First-principles data

Within rev-vdW-DF2, interstitial Co inside the layer in free-standing monolayer 1T-PtSe2 (remark: depends on the cell's size; not checked against measurements) is found to have a neutral formation energy referenced to hcp Co of 2.20 eV.

OH substituting for S in freestanding monolayer 2H-MoS2 was studied in rev-vdW-DF2 (remark: a lower bound, as the guest's own compounds aren't counted; not checked against measurements), where its zero-charge formation energy under molybdenum-rich conditions, with oxygen from O2 gas and hydrogen from H2 gas equals -1.65 eV and its zero-charge formation energy under sulfur-rich conditions, with oxygen from O2 gas and hydrogen from H2 gas equals -0.32 eV.